{"compound": "Hf3Rh2NiInAl2", "space_group": "Cm, #8", "system": "neutral Al_Rh center, cell size N_atoms = 27", "method": "r2SCAN+rVV10", "density of states within about 0.4 eV of the Fermi energy [states/eV per atom]": 0.368}